First-principles data

SiGeO₄(1 0 0) surface (P2₁), 13.2 Å thick film | GGA-PBE | EA: 5.60 eV